DFT results

- Cd2ZnS2Te (P3m1, #156): HSE06 lowest optical phonon at the zone centre (negative if imaginary) 34.72 cm⁻¹
- SnGe3Si6 (Imm2, #44), +1.5% (100) biaxial strain: PBEsol lowest optical phonon at the zone centre (negative if imaginary) 53.12 cm⁻¹
- Ru2AlP (P4/mmm): vdW-DF2 lowest optical phonon at the zone centre (negative if imaginary) 89.45 cm⁻¹
- TaAu5 (P-62m, #189): PET-MAD-S 1.6 (machine-learned potential) lowest optical phonon at the zone centre (negative if imaginary) 57.21 cm⁻¹
- Ag4LiI5 (R-3m, #166): r2SCAN lowest optical phonon at the zone centre (negative if imaginary) 22.57 cm⁻¹, mean electronic relative permittivity 5.774, long-wavelength refractive index (mean over directions) 2.403
- In5AlAs3Sb3 (P3m1, #156): PBEsol lowest optical phonon at the zone centre (negative if imaginary) 24.07 cm⁻¹
- In4BiSb2Se (I-42m, #121), -1% (100) biaxial strain: PET-OMAD-S (machine-learned potential) lowest optical phonon at the zone centre (negative if imaginary) 37.02 cm⁻¹
- Fr2AuScBr2Cl4 (I4/mmm, #139): PET-MAD-S 1.6 (machine-learned potential) lowest optical phonon at the zone centre (negative if imaginary) 18.63 cm⁻¹
- BaSrSi4 (F-43m, #216): HSE06 lowest optical phonon at the zone centre (negative if imaginary) 94.48 cm⁻¹
- Li3Au4Zn (P4/mmm, #123): PBEsol lowest optical phonon at the zone centre (negative if imaginary) 52.08 cm⁻¹
- InAl3As2Sb2 (R3m, #160), +1.5% (0001) biaxial strain: HSE06 lowest optical phonon at the zone centre (negative if imaginary) 43.55 cm⁻¹
- ZrW2S5Se (Cm, #8), +1.5% (001) biaxial strain: rVV10 lowest optical phonon at the zone centre (negative if imaginary) 52.71 cm⁻¹
- hcp Pt: SevenNet-0 (machine-learned potential) lowest optical phonon at the zone centre (negative if imaginary) 56.02 cm⁻¹
- LuInSe2 (R3m, #160), -1% (0001) biaxial strain: PET-MAD-S 1.6 (machine-learned potential) lowest optical phonon at the zone centre (negative if imaginary) 40.88 cm⁻¹
- NbP (Cmcm): PBEsol lowest optical phonon at the zone centre (negative if imaginary) 121.9 cm⁻¹
- La2Ni8SiGe (Immm): SevenNet-0 (machine-learned potential) lowest optical phonon at the zone centre (negative if imaginary) 48.51 cm⁻¹